Calculated properties

ordered Hf0.5Zr0.5O2 (space group P-4m2, tetragonal) | PBEsol | lattice constant a 3.573 Å | lattice constant c 5.153 Å
WMoS2Se2 (space group P3m1, trigonal), phosphorus replacing sulfur (next to 3 Mo), doped at 1 in 8, biaxially strained by -1.5% in the (0001) plane | PBE+D3(BJ) | lattice constant a 3.165 Å | lattice constant c 12.28 Å | mean distance from the doped site to its 3 nearest neighbours 2.394 Å | change in volume per atom -1.543 %
InGa3As2Sb2 (space group R3m, rhombohedral), nitrogen replacing arsenic (next to 3 Ga and 1 In), x_N = 12.5% | PBE | lattice constant a 4.269 Å | lattice constant c 41.77 Å | mean distance from the doped site to its 4 nearest neighbours 2.202 Å | change in volume per atom -3.257 %
LiF (space group Fm-3m), O substituting for F, 1 in 27 | r2SCAN | lattice constant a 3.997 Å | mean distance from the doped site to its 6 nearest neighbours 2.023 Å | change in volume per atom 0.497 %